rev-vdW-DF2 gives Ta3Mo5 (Cmmm) a formation energy of -0.16 eV per atom.
MACE-MPA-0 (machine-learned potential) predicts that Ti3Ni2Au3 (P-62m) has a formation energy of -0.44 eV per atom.
MACE-MPA-0 (machine-learned potential) predicts that LaYO2 (R-3m) has a formation energy of -3.01 eV per atom.
vdW-DF-cx gives Sc2PtAg (P4/mmm) (remark: doubtful: it includes the strain energy of another functional's geometry) a formation energy of -0.81 eV per atom.